- a single Na adatom on Cu(110): PBEsol (remark: the same calculation in r2SCAN+rVV10 missed its lab check on metal adatoms) adsorption energy relative to the free atom (negative = bound) -2.078 eV
- lone Nb ad-atom directly on TaC(100), with no layer in between: rev-vdW-DF2 (remark: the same calculation in r2SCAN+rVV10 missed its lab check on metal adatoms) adsorption energy relative to the free atom (negative = bound) -4.848 eV